DFT results

Zn2PCl2 (C2/m) by MACE-MPA-0 (machine-learned potential) => B0 33 GPa
TiMg2 (P6/mmm) by HSE06 => B0 63 GPa
Fe3Al2Ge (P-3m1) by PBEsol => B0 205 GPa
Y2PdPtAu2Ag2 (C222) by r2SCAN => B0 117 GPa
CsMgZn3P3 (Pmm2) by MACE-MPA-0 (machine-learned potential) => B0 31 GPa
TiWNi2Zn2 (P-3m1) by SevenNet-0 (machine-learned potential) => B0 163 GPa
Sc2TaAsO8 (Cmmm) by HSE06 => B0 209 GPa
Pb3MgS3Se (R3m) by PBEsol => B0 62 GPa
Sr5Te2S2Se (C2/m) by PBEsol => B0 43 GPa
K3Li2I5 (Imm2) by MACE-MPA-0 (machine-learned potential) => B0 11 GPa
K2MgCdAs2 (P-4m2) by PBEsol => B0 29 GPa
Sc7InN8 (I4/mmm) by PBEsol => B0 208 GPa